First-principles data

Task: estimate the LAK on r2SCAN geometries result for an O atom (bonded to 4 In; 3.16 Å from the defect) at an O vacancy holding one H (charge +1; as H on metal; the missing O was bonded to 4 In; nearest metals In at 1.9 Å, In at 2.2 Å, In at 2.2 Å, In at 2.7 Å and In at 3.4 Å) in amorphous In2O3 (remark: such values missed their lab check; a learned potential made the glass).
Answer: quadrupole coupling C_Q of ¹⁷O 2.36 MHz

Q: What does HSE06 on r2SCAN geometries give for an O atom (bonded to 1 In and 2 Ga at 1.82 to 2.14 Å) in amorphous indium gallium zinc oxide with an atomic ratio of In:Ga:Zn = 1:4:1 (pristine, quenched model 6) (remark: such values missed their lab check; a learned potential made the glass)?
A: The quadrupole coupling C_Q of ¹⁷O is 6.37 MHz.

Q: What does r²SCAN give for an O atom (bonded to 2 In and 2 Ga at 1.89 to 2.43 Å) in amorphous In-Ga oxide (In:Ga = 1:2) (defect-free, quenched sample 3) (remark: such values missed their lab check; a learned potential made the glass; the sign means little, as η is near 1)?
A: The quadrupole coupling C_Q of ¹⁷O is 2.16 MHz and the field-gradient asymmetry η is 0.94.

Q: What does HSE06 on r2SCAN geometries give for an O atom (bonded to 1 Ga and 3 Zn; 2.60 Å from the defect) at interstitial H (charge -1; as H on metal; nearest metals Zn at 1.6 Å, Zn at 1.7 Å, Zn at 2.0 Å, Zn at 2.7 Å and Zn at 3.4 Å) in Ga-Zn-O in the amorphous phase (Ga:Zn at. ratio 1:2) (remark: such values missed their lab check; a learned potential made the glass; usually not the lowest form at this charge)?
A: The quadrupole coupling C_Q of ¹⁷O is -4.05 MHz.

Task: estimate the HSE06 on r2SCAN geometries result for an O atom (neighbours Zn at 1.88 Å (which has 4 O), Ga at 1.89 Å (5 O), Ga at 1.96 Å (5 O); 2.8 Å from the defect) at interstitial H (charge -1; as H on metal; nearest metals Zn at 1.6 Å, In at 1.9 Å, Zn at 2.5 Å, Ga at 3.5 Å and Ga at 3.5 Å) in amorphous InGaZnO4 (remark: such values missed their lab check; a learned potential made the glass; usually not the lowest form at this charge).
Answer: quadrupole coupling C_Q of ¹⁷O 4.86 MHz and field-gradient asymmetry η 0.25

Q: What does LAK on r2SCAN geometries give for an O atom (bonded to 3 Ga; 2.88 Å from the defect) at interstitial H (charge +1; as a hydroxyl; nearest metals Ga at 2.3 Å, Ga at 2.6 Å, Ga at 2.7 Å, Ga at 2.7 Å and Ga at 2.9 Å) in amorphous Ga$_2$O$_3$ (a-Ga$_2$O$_3$) (remark: such values missed their lab check; a learned potential made the glass)?
A: The quadrupole coupling C_Q of ¹⁷O is 5.71 MHz.

Task: estimate the r²SCAN result for an O atom (bonded to 3 In and 1 Ga at 1.89 to 2.62 Å) in amorphous indium gallium zinc oxide with an atomic ratio of In:Ga:Zn = 2:1:1 (pristine, quenched model 8) (remark: such values missed their lab check; a learned potential made the glass; the sign means little, as η is near 1).
Answer: quadrupole coupling C_Q of ¹⁷O -3.90 MHz and field-gradient asymmetry η 0.94

Q: What does LAK on r2SCAN geometries give for an O atom (bonded to 3 In; to 4 In without the defect; 3.11 Å from the defect) at interstitial H (charge +1; as a hydroxyl; nearest metals In at 2.7 Å, In at 2.7 Å, In at 2.9 Å, Zn at 3.1 Å and In at 3.1 Å) in amorphous indium gallium zinc oxide with an atomic ratio of In:Ga:Zn = 10:1:1 (remark: such values missed their lab check; a learned potential made the glass)?
A: The quadrupole coupling C_Q of ¹⁷O is 3.63 MHz.